Calculated properties

ordered Ge$_{0.5}$Si$_{0.5}$O$_{2}$ (Pmmm) by r2SCAN => cell length a 2.770 Å, cell length b 6.079 Å, unit-cell parameter c 6.095 Å
Ca$_{6}$Zn$_{5}$Ga (C2/m), Mg incorporated on the Zn sublattice (site 2 of 3), substitution level 1/15 by r2SCAN => cell length a 5.152 Å, cell length b 15.47 Å, unit-cell parameter c 7.431 Å, average bond length at the dopant site (8 nearest neighbors) 3.281 Å, volume change per atom 1.399 %